transition-state theory on rev-vdW-DF2//r2SCAN+rVV10 run on bare W(110) slab, tetrakis(tert-butoxo)hafnium adsorbed on a full inhibitor layer of (dimethylamino)trimethylsilane (bound by SiMe3(NMe2) → SiC5H14N* + ½ H2; 2.0 per nm²), at a gas pressure of 10 Pa, in a 1.48 nm² simulation cell (remark: not checked against measurements; with estimated vibrations) finished: base-10 logarithm of the equilibrium fractional coverage of the intact adsorbate at 250 °C, without reactions = -11.8
transition-state theory on rev-vdW-DF2//r2SCAN+rVV10 run on amorphous Al2O3 with 7.2 OH/nm², pinacolborane adsorbed, at a gas pressure of 10 Pa, in a 1.11 nm² simulation cell (remark: not checked against measurements; includes a surface proton's move; one patch of a glass that a learned potential made; the slab has a lower form) finished: base-10 logarithm of the equilibrium fractional coverage of the intact adsorbate at 250 °C, without reactions = -4.6
transition-state theory on HSE06-D3(BJ)//r2SCAN+rVV10 run on hydroxylated m-ZrO2(-111) surface (4.5 bridging OH/nm²), RuO4 adsorbed, at a gas pressure of 10 Pa, in a 1.33 nm² simulation cell (remark: not checked against measurements; includes a rearrangement of the surface) finished: base-10 logarithm of the equilibrium fractional coverage of the intact adsorbate at 250 °C, without reactions = -1.5
transition-state theory on r2SCAN+rVV10 run on a-Si3N4 with 4.3 NH2/nm² and 4.3 NH/nm², tricarbonyl(cycloheptatriene)molybdenum adsorbed on a full inhibitor layer of acetylacetone (enol) (bound by Hacac + NH2* → C5H7O2* + NH3; 3.4 per nm²), less one molecule per cell,, at a gas pressure of 10 Pa, in a 1.16 nm² simulation cell (remark: not checked against measurements; one patch of a glass that a learned potential made; the slab has a lower form; with estimated vibrations) finished: base-10 logarithm of the equilibrium fractional coverage of the intact adsorbate at 250 °C, without reactions = -7.2
transition-state theory on optB88-vdW//r2SCAN+rVV10 run on amorphous SiO2 with 4.1 OH per nm², bis(cyclopentadienyl)dimethylhafnium adsorbed on a full inhibitor layer of acetic acid (bound by AcOH + OH* → C2H3O2* + H2O; 3.4 per nm²), less one molecule per cell,, 1.45 nm² cell, gas at 10 Pa (remark: not checked against measurements; one patch of a glass that a learned potential made; the slab has a lower form; with estimated vibrations) finished: base-10 logarithm of the equilibrium fractional coverage of the intact adsorbate at 250 °C, without reactions = -5.0
transition-state theory on HSE06-D3(BJ)//r2SCAN+rVV10 run on amorphous HfO2 with 6.7 OH per nm², tetrakis(dimethylamido)hafnium adsorbed on a full inhibitor layer of butanethiol (bound by BuSH + OH* → C4H9S* + H2O; 3.3 per nm²), less one molecule per cell,, 1.19 nm² cell, gas at 10 Pa (remark: not checked against measurements; one patch of a glass that a learned potential made; with estimated vibrations) finished: base-10 logarithm of the equilibrium fractional coverage of the intact adsorbate at 250 °C, without reactions = -10.3
transition-state theory on optB88-vdW//r2SCAN+rVV10 run on bare Ru(0001) slab, tricarbonyl(trimethylenemethane)ruthenium adsorbed on a full inhibitor layer of butanal (bound by butanal → C4H7O* + ½ H2; 3.8 per nm²), at a gas pressure of 10 Pa, in a 1.57 nm² simulation cell (remark: not checked against measurements; with estimated vibrations) finished: base-10 logarithm of the equilibrium fractional coverage of the intact adsorbate at 250 °C, without reactions = -7.4
transition-state theory on optB88-vdW//r2SCAN+rVV10 run on clean TiN (100) facet, tricarbonyl(trimethylenemethane)ruthenium adsorbed on a full inhibitor layer of acetylacetone (enol) (bound by Hacac → C5H7O2* + ½ H2; 3.4 per nm²), at a gas pressure of 10 Pa, in a 1.78 nm² simulation cell (remark: not checked against measurements; its electronic state is in doubt; with estimated vibrations) finished: base-10 logarithm of the equilibrium fractional coverage of the intact adsorbate at 250 °C, without reactions = -8.8
transition-state theory on rev-vdW-DF2//r2SCAN+rVV10 run on bare Mo(110) slab, benzoic acid adsorbed, at a gas pressure of 10 Pa, in a 1.12 nm² simulation cell (remark: this method missed its lab check on desorption) finished: base-10 logarithm of the equilibrium fractional coverage of the intact adsorbate at 250 °C, without reactions = 0.0
transition-state theory on optB88-vdW//r2SCAN+rVV10 run on amorphous Ta2O5 with 4.7 OH per nm², HfCl4 adsorbed on a full inhibitor layer of acetylacetone (enol) (bound by Hacac + OH* → C5H7O2* + H2O; 3.1 per nm²), 1.27 nm² cell, gas at 10 Pa (remark: not checked against measurements; one patch of a glass that a learned potential made; the slab has a lower form; with estimated vibrations) finished: base-10 logarithm of the equilibrium fractional coverage of the intact adsorbate at 250 °C, without reactions = 0.0
transition-state theory on optB88-vdW//r2SCAN+rVV10 run on bare Cu(111) slab, bis(cyclopentadienyl)cobalt adsorbed on a full inhibitor layer of acetic acid (bound by AcOH → C2H3O2* + ½ H2; 6.7 per nm²), at a gas pressure of 10 Pa, in a 1.48 nm² simulation cell (remark: not checked against measurements; with estimated vibrations) finished: base-10 logarithm of the equilibrium fractional coverage of the intact adsorbate at 250 °C, without reactions = -7.3
transition-state theory on rev-vdW-DF2//r2SCAN+rVV10 run on amorphous TiO2 with 4.1 OH/nm², tetrakis(dimethylamido)hafnium adsorbed on a full inhibitor layer of aniline (bound by aniline + OH* → C6H6N* + H2O; 2.7 per nm²), less one molecule per cell,, at a gas pressure of 10 Pa, in a 1.46 nm² simulation cell (remark: not checked against measurements; one patch of a glass that a learned potential made; with estimated vibrations) finished: base-10 logarithm of the equilibrium fractional coverage of the intact adsorbate at 250 °C, without reactions = -1.0